Compound; Space group; Case; Functional; Remark; Hole capture cross section by direct multiphonon emission at 300 K for the defect in charge state 0 [cm²]
diamond cubic Si; Fd-3m; S on Si's site next to Zn on Si's site, net spin 1 μB at charge +1 and 0 μB at charge 0; HISS + one-dimensional multiphonon theory with HSE06 coupling; such values missed their lab check badly, and real capture can be far faster; 6.2e-14